HfTi$_7$Si$_8$ [Pm, #6], neutral Si monovacancy (V$_\text{Si}$) (site 7 of 8), 32-atom host supercell, chemical potentials taken from the elemental phases by GGA-PBEsol -> formation energy E$_f$ 2.91 eV
NaBiO2 [C2/c], (001) surface, 7.2 Å film by GGA-PBEsol -> ionization potential 4.43 eV
ScIn2N3 [Cc] by vdW-DF-cx (remark: doubtful) -> hole conductivity effective mass (directional harmonic mean) 1.154 m0
TaNb [Cmmm, #65] by GGA-PBEsol -> V/N 17.6 Å³ per atom
NbMoSe4, Ga substituting for Nb in a sheet, 25% Ga by SCAN -> E$_{vac}$ − E$_F$ 5.56 eV
hexagonal Mg₄AsBr₅ [No. 189] by PET-OMAD-S+D3(BJ) (machine-learned potential) -> elastic stiffness coefficient c$_{44}$ 15.75 GPa, highest Gamma-point phonon wavenumber of the calculated cell 319.2 cm-1, Voigt-Reuss-Hill Poisson ratio ν$_{VRH}$ 0.388
In$_4$N$_3$Sb [Pmm2, #25] by GGA-PBE -> E$_f$ 0.24 eV per atom
Ni$_6$In$_2$BiSb [P2, #3], neutral Ni monovacancy (V$_\text{Ni}$) (next to 2 Bi, 3 In, 5 Ni and 1 Sb), 30-atom host supercell, chemical potentials taken from the elemental phases by GGA-PBEsol -> formation energy E$_f$ 0.57 eV